Simulation summary

Calculations on Ge incorporated on the Al sublattice paired with F incorporated on the O sublattice in α-Al2O3 (charge -1, spin 1/2, about C1 symmetry, nucleus: Al with 6 O at 1.87 to 2.03 Å, 3.03 Å from the atom with the most spin) with r2SCAN on HSE06 geometries (remark: this charge is never the stable one; the isotropic part lacks core polarization) yield an isotropic component of the aluminum-27 hyperfine interaction of 19.8 MHz and a b(²⁷Al) = (A∥ − A_iso)/2 of 3.56 MHz.

Calculations on W incorporated on the Al sublattice in wurtzite AlN (charge +2, spin 1/2, about Cs symmetry, nucleus: Al with 4 N at 1.85 to 1.99 Å, 3.05 Å from the atom with the most spin, mean of 2 alike) with r2SCAN on HSE06 geometries (remark: the isotropic part lacks core polarization) yield an isotropic component of the aluminum-27 hyperfine interaction of 8.40 MHz and a b(²⁷Al) = (A∥ − A_iso)/2 of 0.62 MHz.